DFT results

Measurements on LaS2 (phase not stated) find a density of 4.77 g/cm³ (pycnometry). Calculations on lanthanum disulfide (LaS$_2$) (C2/m, No. 12) with HSE06 yield a density of 4.342 g/cm^3, a mean nearest-neighbour distance of 2.610 Å, a cell length a of 8.148 Å, a b-axis length of 5.062 Å, a c-axis length of 7.612 Å and an angle between the a and c axes of the conventional cell of 98.43 °.